First-principles data

Task: estimate the OFR2 result for BiCr2WO8 (space group Cmmm, #65).
Answer: density of states N(E) averaged over approximately EF ± 0.4 eV 0.277 states/eV per atom, electron spin polarization in an energy window around EF 81.57 % and max. atomic spin moment ms 2.501 Bohr magnetons

Task: estimate the LDA result for NiCu2Sn4 (space group R-3m).
Answer: density of states N(E) averaged over approximately EF ± 0.4 eV 0.413 states/eV per atom

Task: estimate the r2SCAN+SOC result for V9Se8 (space group P1, #1).
Answer: density of states N(E) averaged over approximately EF ± 0.4 eV 0.609 states/eV per atom

Q: What does SOGGA give for a rhodium dopant on a cobalt site (Rh_Co) (site 2 of 3) in Ni2Pd5Co3 (space group P3m1, #156) (11.1% Rh)?
A: The density of states N(E) averaged over approximately EF ± 0.4 eV is 1.267 states/eV per atom, the electron spin polarization in an energy window around EF is -55.29 %, the net μ_spin per cell is 24.95 Bohr magnetons and the max. atomic spin moment ms is 1.988 Bohr magnetons.

Task: estimate the MS1 result for Sc2Ba3O7 (space group I4/mmm, #139) (remark: doubtful: a missing or small moment may come from starting with too little spin, or none).
Answer: density of states N(E) averaged over approximately EF ± 0.4 eV 0.933 states/eV per atom

Task: estimate the r2SCAN+D3(BJ) result for a phosphorus dopant on a carbon site (P_C) in Ti2C (space group R-3m, #166) (1 in 12).
Answer: density of states N(E) averaged over approximately EF ± 0.4 eV 0.647 states/eV per atom

Task: estimate the HSE06+D3(BJ) result for a neutral Mo-on-V antisite (next to 2 S and 4 Se) in MoVS3Se (space group Pmm2) (24-atom cell) (remark: doubtful: the cells may be in different spin or electronic states, so their differences needn't come from the stated change).
Answer: density of states N(E) averaged over approximately EF ± 0.4 eV 0.283 states/eV per atom

Q: What does HSE06 give for RuTa3Se8 (space group Cm, #8)?
A: The density of states N(E) averaged over approximately EF ± 0.4 eV is 0.344 states/eV per atom.